Simulation summary

* amorphous Ga2O3, Ga atom (neighbours O at 1.89, 1.92, 2.09 and 2.09 Å; nearest metal Ga at 3.05 Å; 1.76 Å from the defect) with the most spin in its sphere at an O vacancy holding one H (charge 0; as H on metal; the missing O was bonded to 3 Ga; nearest metals Ga at 1.8 Å, Ga at 1.8 Å, Ga at 2.5 Å, Ga at 3.1 Å and Ga at 3.4 Å): HSE06 on r²SCAN geometries (remark: not checked against measurements; a learned potential made the glass; this method's Ga and In couplings were 30 to 70% too small in two measured radicals; the isotropic part lacks core polarization; this form is never the stable one in HSE06) Ga-69 isotropic HFCC 2735 MHz, ⁶⁹Ga hyperfine tensor principal component with the smallest absolute value 2673 MHz, principal value of A(⁶⁹Ga) with the second-largest magnitude 2675 MHz, gallium-69 principal hyperfine parameter A of largest magnitude 2857 MHz
* amorphous form of In₂O₃, O atom (of a hydroxyl; neighbours In at 2.20 Å (which has 5 O), In at 2.24 Å (6 O), In at 2.35 Å (6 O); H at 0.990 Å; 0.99 Å from the defect) at interstitial H (charge -1; as a hydroxyl; nearest metals In at 2.6 Å, In at 2.7 Å, In at 2.8 Å, In at 2.9 Å and In at 3.0 Å): HSE06 on r²SCAN geometries (remark: such values missed their lab check; a learned potential made the glass; metals trap two of the electrons, and in HSE06 such forms are almost never as stable as charge +1; includes a lasting rearrangement of the glass) C_Q (e²qQ/h) of ¹⁷O -4.69 MHz, ηQ 0.47